{"formula": "Ti4ON4", "sg": "I4/m", "case": "(130) surface", "xc": "r²SCAN", "work function φ [eV]": 3.27}
{"formula": "RuAg₂SiSe₅", "sg": "P1̄, No. 2", "case": "no spin", "xc": "r2SCAN+rVV10", "density [g/cc]": 6.43, "cohesion energy [eV/atom]": 3.69}